| crystal | symmetry | case | functional | remark | result | measured |
|---|---|---|---|---|---|---|
| CrPSe3S | C2/m | - | r2SCAN+rVV10 | - | rms displacement u_rms of Se along [100] at T = 298 K 0.103 Å; rms displacement of Se along the b axis at 298 K 0.111 Å; rms vibrational amplitude of selenium in the c direction at 298 K 0.116 Å; rms displacement u_rms of S along [100] at T = 298 K 0.081 Å; rms displacement of S along the b axis at 298 K 0.097 Å; rms vibrational amplitude of sulfur in the c direction at 298 K 0.116 Å | - |
| orthorhombic Ca3Zr2O7 | No. 63 | - | DFT (r2SCAN) | - | formation energy from the elements -3.48 eV/atom | - |
| tetragonal Y2CoGa8 | No. 123 | - | DFT (r2SCAN) | - | rms vibrational amplitude of yttrium in the c direction at 298 K 0.070 Å; rms displacement of Y perpendicular to c at 298 K 0.069 Å; rms vibrational amplitude of cobalt in the c direction at 298 K 0.076 Å; rms displacement of Co perpendicular to c at 298 K 0.070 Å; rms vibrational amplitude of gallium in the c direction at 298 K 0.098 Å; rms displacement of Ga perpendicular to c at 298 K 0.103 Å | - |
| orthorhombic Cs2CoCl4 | No. 62 | - | r2SCAN+U+rVV10 | - | mean vibrational wavenumber of the Cs sublattice 53 cm-1; mean vibrational wavenumber of the Co sublattice 184 cm-1; mean vibrational wavenumber of the Cl sublattice 143 cm-1 | - |
| monoclinic TlErP2Se6 | No. 4 | - | r2SCAN+rVV10 | - | F_vib including zero-point energy at 50 K 31 meV/atom; F_vib including zero-point energy at 100 K 25 meV/atom; F_vib including zero-point energy at 200 K 0.0 meV/atom; F_vib including zero-point energy at 298 K -35 meV/atom; F_vib including zero-point energy at 600 K -183 meV/atom; F_vib including zero-point energy at 1000 K -440 meV/atom | - |
| tetragonal ThPd2Si2 | No. 139 | - | DFT (r2SCAN) | - | average self-force constant of Th 122 N/m; average self-force constant of Pd 95 N/m; average self-force constant of Si 146 N/m | - |
| rhombohedral ordered In1.5Al0.5O3 | No. 148 | at 600 K | DFT (r2SCAN) | - | lattice thermal conductivity 5.8 W/mK; kL (no isotope scattering) 5.8 W/mK; κph with boundary scattering for 100 nm grains 3.9 W/mK; thermal diffusivity of the lattice 1.8 mm²/s; CV 3.25 MJ/(m³ K); mode-heat-capacity-weighted average anharmonic linewidth as a percentage of frequency 3.8 | - |
| trigonal LuCuS2 | No. 156 | - | DFT (r2SCAN) | - | average self-force constant of Lu 142 N/m; average self-force constant of Cu 55 N/m; average self-force constant of S 136 N/m | - |
| CuGa2AsS2 | I-4m2 | - | DFT (r2SCAN) | - | electron Fröhlich parameter αe 0.152; polaron binding energy for electrons 5.6 meV; e⁻ polaron eff. mass 0.11 m₀; αh 0.341; polaron binding energy Ep (holes) 13 meV; polaron effective mass mp* (holes) 0.59 m₀ | - |
| tetragonal LaZnPO | No. 129 | - | DFT (r2SCAN) | - | average self-force constant of La 181 N/m; average self-force constant of Zn 79 N/m; average self-force constant of P 114 N/m; average self-force constant of O 142 N/m | - |
| Ba2ScGaTe5 | Cmc21 | - | r2SCAN+rVV10 and r2SCAN | signs depend on the cell's orientation | piezoelectric coefficient d15 2.5 pC/N; piezoelectric coefficient d24 -3.5 pC/N; piezoelectric coefficient d31 1.6 pC/N; piezoelectric coefficient d32 12.8 pC/N; piezoelectric coefficient d33 -10.2 pC/N | - |
| monoclinic AgSnF5 | No. 15 | mobile holes (h⁺) | r2SCAN+SOC | The holes are so heavy that they may hop rather than move in bands, which the calculation assumes | maximum PF/τ at 300 K 7.4 ×10¹⁰ W/(m K² s); maximum PF/τ at 600 K 7.7 ×10¹⁰ W/(m K² s); maximum PF/τ at 900 K 7.3 ×10¹⁰ W/(m K² s) | - |
| SnB2S4 | Cccm | - | DFT (r2SCAN) | - | energy above the convex hull 47 meV/atom; cohesive energy per atom 4.37 eV/atom; density 3.40 g/cc; heat of formation with spin-orbit effects included -0.445 eV/atom | - |
| rhombohedral CrS2 | No. 160 | - | r2SCAN+rVV10 | - | maximum phonon frequency 464 cm-1; average phonon frequency ⟨ω⟩ 286 cm-1; Debye characteristic temperature from the first moment of the phonon spectrum 549 K; maximum phonon gap 6 cm-1; zero-point vibrational energy 53.2 meV/atom; constant-volume specific heat capacity at 298 K 0.544 J g⁻¹ K⁻¹ | - |
| pyrochlore Gd2Hf2O7 | - | - | DFT (r2SCAN) | - | calculated Eg 3.96 eV | - |
| hexagonal ordered BaAgSb0.5P0.5 | No. 187 | - | r2SCAN+SOC | The undoped crystal's own electrons and holes change the coefficient by 10 μV/K or more up to 10¹⁸ per cm³ at 300 K, up to 10¹⁹ at 600 K and up to 10²⁰ at 900 K, and the second set's often at heavier doping and lower temperature too. Those values hang on the gap, and on giving electrons and holes the same relaxation time. r2SCAN usually makes a gap too narrow. HSE06 gives these bands a gap of 0.38 eV | S (undoped, τ ∝ 1/DOS, 300 K) 210 uV/K; S (undoped, τ ∝ 1/DOS, 600 K) 119 uV/K; S (undoped, τ ∝ 1/DOS, 900 K) 93 uV/K | - |
| monoclinic Sr2CoWO6 | No. 14 | - | r2SCAN+U and HSE06 | - | static dielectric constant ε0 20.6 | Sr(Co0.5W0.5)O3 (alloy, I4/m): static permittivity 21 (ceramic, at microwave frequency) |
| chalcopyrite CuGaS2 | No. 122 | at 600 K | DFT (r2SCAN) | - | median heat-carrier MFP 90 nm; median speed of heat-carrying phonons 2.8 km s⁻¹; median phonon lifetime (heat-carrying modes) 33 ps | - |
| tetragonal CuAl3P2Se2 | No. 115 | at 600 K | DFT (r2SCAN) | - | median speed of heat-carrying phonons along the lowest-κ direction 2.8 km s⁻¹; τ_median of heat carriers along the axis of smallest κ 45 ps | - |
| cubic ordered Mg0.25Zn0.75S | No. 215 | - | DFT (r2SCAN) | - | dominant Raman mode frequency 108 cm-1; percentage contribution of the strongest mode to the total integrated Raman intensity 55; Raman scattering efficiency of the most intense mode 28 ×10⁻⁹ per cm per sr; Raman efficiency summed over all modes 51 ×10⁻⁹ per cm per sr; average electronic dielectric constant 4.97 | - |
| tetragonal CuAlSiSe4 | No. 82 | at 300 K | DFT (r2SCAN) | - | a-axis lattice thermal conductivity of a single 100 nm grain 2.5 W/mK; intragranular κ_lat along the b axis (grain size 100 nm) 2.5 W/mK; c-axis lattice thermal conductivity of a single 100 nm grain 3.5 W/mK | - |
| AuCd-type MoPt | - | - | PBEsol+SOC | - | ωp 4.9 eV; rms Fermi velocity √⟨v_F²⟩ 0.39 ×10⁶ m/s; ħω_ln 20 meV; ħω̄_2 21 meV; λ⟨ω²⟩ 220 meV²; median phonon energy weighted by α²F(ω)/ω 20 meV | - |
| monoclinic CaAsP | No. 6 | - | DFT (r2SCAN) | - | rms displacement u_rms of P along [100] at T = 298 K 0.100 Å; rms displacement of P along the b axis at 298 K 0.086 Å; rms vibrational amplitude of phosphorus in the c direction at 298 K 0.109 Å | - |
| tetragonal ScCu4Si2 | No. 136 | - | DFT (r2SCAN) | - | a-axis resistivity at 300 K 35 uOhm cm; c-axis resistivity at 300 K 16 uOhm cm | - |
| monoclinic MgSnAsP | No. 9 | mobile holes (h⁺) | HSE06+SOC | - | maximum PF/τ at 300 K 10 ×10¹⁰ W/(m K² s); maximum PF/τ at 600 K 34 ×10¹⁰ W/(m K² s); maximum PF/τ at 900 K 60 ×10¹⁰ W/(m K² s) | - |
| hexagonal Ba4Ta2O9 | No. 176 | - | DFT (r2SCAN) | - | wavenumber of the most intense infrared band 625 cm-1; IR intensity of the most intense mode 4211 km/mol; total infrared absorption intensity 12298 km/mol; highest LO frequency of the IR-active modes 786 cm-1 | - |
| triclinic Fe3Al2Si3 | No. 2 | - | DFT (r2SCAN) | - | temperature coefficient of the band gap at 300 K -0.27 meV/K; zero-point motion correction to the bandgap -79 meV; band-gap renormalisation ΔEg at T = 300 K -125 meV; change in band gap from 0 to 300 K -46 meV; average electronic dielectric constant 23.80 | - |
| monoclinic CuAu2InO6 | No. 15 | - | HSE06+SOC | - | σ/τ at zero doping and T = 900 K 0.00020 ×10¹⁸ per Ω m s | - |
| WO3N2H4 | P3221 | - | r2SCAN+U+rVV10 | has imaginary modes; without LO-TO splitting | top zone-centre optical mode 3378 cm-1 | - |
| orthorhombic SrAg2GeS4 | No. 23 | mobile holes (h⁺) | r2SCAN+SOC | The undoped crystal's own electrons and holes change the coefficient by 10 μV/K or more up to 10¹⁸ per cm³ at 900 K, and the second set's often at heavier doping and lower temperature too. Those values hang on the gap, and on giving electrons and holes the same relaxation time. r2SCAN usually makes a gap too narrow. HSE06 gives these bands a gap of 1.41 eV | S (600 K, doping 1e+18 cm⁻³) 491 uV/K; S (600 K, doping 1e+19 cm⁻³) 296 uV/K; S (600 K, doping 1e+20 cm⁻³) 124 uV/K | - |
| tetragonal ordered AlSb0.5As0.5 | No. 122 | mobile holes (h⁺) | HSE06+SOC | - | S (600 K, doping 1e+18 cm⁻³) 575 uV/K; S (600 K, doping 1e+19 cm⁻³) 379 uV/K; S (600 K, doping 1e+20 cm⁻³) 199 uV/K; S (600 K, doping 1e+21 cm⁻³) 78 uV/K | - |
| BiZnF5 | C2/c | holes | HSE06+SOC | - | maximum PF/τ at 300 K 25 ×10¹⁰ W/(m K² s); maximum PF/τ at 600 K 41 ×10¹⁰ W/(m K² s); maximum PF/τ at 900 K 50 ×10¹⁰ W/(m K² s) | - |